LDA predicts that In3As2Sb (Cm) (remark: doubtful: it includes the strain energy of another functional's geometry) has an energy relative to the Cm order with 50% unlike pairs of 5.440 meV/atom.